DFT results

LAK on r2SCAN geometries predicts that an In atom (bonded to 6 O; to 5 O without the defect; 2.73 Å from the defect) at an O vacancy holding two H (charge +2; as one H on metal and a hydroxyl; the missing O was bonded to 4 In; nearest metals In at 2.1 Å, In at 2.2 Å, In at 2.3 Å, In at 2.7 Å and In at 3.6 Å) in non-crystalline In–Ga–Zn oxide with [In]:[Ga]:[Zn] = 4:1:1 (remark: such values missed their lab check, which had only other elements; a learned potential made the glass; includes a lasting rearrangement of the glass) has an indium-115 quadrupolar coupling C_Q of 329 MHz.
r²SCAN gives NiRhP in P4/nmm a unit-cell parameter a of 3.491 angstrom and a c of 5.832 angstrom.
ωB97X-D3(BJ) gives gaseous MnOCl⁻ (sextet, anion of: chlorooxomanganese) a Mn–O distance of 1.697 angstrom, a Mn–Cl distance of 2.323 angstrom and a chlorine–manganese–oxygen angle of 180 °.
HSE06-D3//r2SCAN+rVV10 predicts that atomic N on mono-Cl-terminated Si(111) (adsorbate surface density 0.87 × 10¹⁸ m⁻²) (remark: not checked against measurements; a bond of the surface opens) has an electronic adsorption energy ΔE$_{ads}$, exothermic negative of -3.87 eV and a ΔE$_{ads}$ relative to ½ N$_2$(g) of 1.04 eV.
optB88-vdW//rev-vdW-DF2 gives the reaction Ir(cod)(Cp)* → Ir(Cp)* + cod* on Ir(111) (cod: 1,5-cyclooctadiene) (remark: this method puts whole depositions too far uphill) an energy change of the surface reaction, each species adsorbed on its own of -1.99 eV.
rev-vdW-DF2 predicts that an adlayer of atomic H on Al/Cu-terminated θ-CuAl2(101) (in-plane cell area 1.41 nm²) has an electron work function at a surface coverage of 21.3 nm⁻² of 4.75 eV and a mean Bader charge per adsorbate at 21.3 per nm² of -0.65 e.
r²SCAN gives the (401)[010] STGB in rutile SnO$_2$ (remark: not checked against measurements; a lower structure may exist) a γ$_{GB}$ of 1.421 J m⁻² and a grain boundary excess volume per unit area of 0.21 angstrom.
HSE06 predicts that the point defect $\mathrm{Ag_{Si}}$ in alpha-quartz silica in P3$_2$21 (charge -2, spin 1/2, about C2 symmetry, nucleus: O with 2 Si at 1.62 to 1.65 Å, 4.43 Å from the atom with the most spin, mean of 2 alike) has an isotropic hyperfine interaction with the oxygen-17 nucleus of -1.78 MHz, an anisotropic part b of the ¹⁷O hyperfine interaction (A∥ = a$_{iso}$ + 2b) of -1.73 MHz, a quadrupolar coupling constant χ of oxygen-17 of -4.78 MHz, an electric field gradient asymmetry parameter of 0.39, a ∫(ρ↑ − ρ↓) dV over the atom's Voronoi cell of 0.009 electrons and a net p-electron spin within the atom's projector augmented-wave sphere of 0.007 electrons.